Crystal, Symmetry, Case, Method, WF [eV], observed
ReWS4, "Pm, no. 6", "isolated sheet, 2 layers", DFT-PBE, 4.28, -
Ag(0001), "R-3m, no. 166", 21.8 Å film, DFT-PBEsol, 4.58, Ag (Fm-3m): work function = 4.7 eV (clean surface)